## hexagonal 4H-SiC with Al at a doping level of 10^17.8 cm⁻³ (growth conditions: 1600 °C, anion share 1)
HSE06 defect energies in mass action results
log10 of the holes per cm³: 16.91
supersaturation: -1.17 eV